Calculations on AlAu (#62) (face: (0 1 1), rich: Au) with r²SCAN yield a surface energy of the lowest termination of (011) where Au is richest of 0.96 J/m² and a work function of the lowest termination of (011) where Au is richest of 4.35 eV.
With a fit to the RPA's screening (on r2SCAN's bands), we obtain for ScYSrO<sub>4</sub> (#62) an inverse range of the screening of 1.43 Å⁻¹.
Calculations on Al<sub>2</sub>HfGe (#139) with r²SCAN yield a bulk modulus of 118 GPa.
Calculations on Sc5Ni3 (P63/mcm) with r²SCAN yield a density of 4.65 g/cm³, a cohesive energy of 4.57 eV/atom and a states at Fermi level of 0.943 per eV per atom.